DFT results

crystal	space group	case	theory	result
Al4 Co2 Cu1 Ru1	R3̄m, No. 166	-	DFT-PBEsol	volume 12 Å³ per atom
Fe2Rh5Pt	I4/mmm	-	PET-OMat-S (machine-learned potential)	lowest optical phonon at the zone centre (negative if imaginary) 83.16 cm⁻¹
Al3 Co1 Ge2 Sc3	P6̄2m, No. 189	-	DFT-r2SCAN	density of states within about 0.2 eV of the Fermi level 0.313 states/eV per atom; shear modulus (Hill average) 87.24 GPa; Young's modulus (Hill average) 206.9 GPa; elastic constant C11 208.4 GPa; elastic constant C12 51.52 GPa; elastic constant C13 64.22 GPa
Ni7 Ta1	C2/m, No. 12	ferromagnetic order	DFT-PBEsol	volume 11 Å³ per atom
Ag6 As1 P1 S8	Pm, No. 6	-	PET-OMAD-S (machine-learned potential)	volume 21 Å³ per atom
Al1 C1 Cu1 Fe2	P4/mmm, No. 123	-	PBEsol+SOC	density of states within about 0.2 eV of the Fermi level 0.866 states/eV per atom; largest spin moment on one atom 0.559 μB; largest orbital moment on one atom, in size 0.016 μB
HfTa2Mn3	P4/mmm	-	DFT-PBEsol	volume 14 Å³ per atom
Ag9 Au1	Pmmm, No. 47	-	DFT-HSE06	formation energy 0.0 eV per atom